We ran r²SCAN + T-matrix and Boltzmann transport on Mg substituting for C (MgC) in 4H-CSi (4H, C k site, neutral charge state, off-site Mg (interstitial–vacancy-like), defect concentration 1×10²⁰ cm⁻³, directionally averaged) (remark: this method missed its lab check) and found that its κ_L (300 K, boundary MFP 20 nm) is 20.0 W/m-K, its κ_L (300 K, boundary MFP 100 nm) is 37.4 W/m-K and its κ_L (300 K, boundary MFP 1000 nm) is 69.2 W/m-K.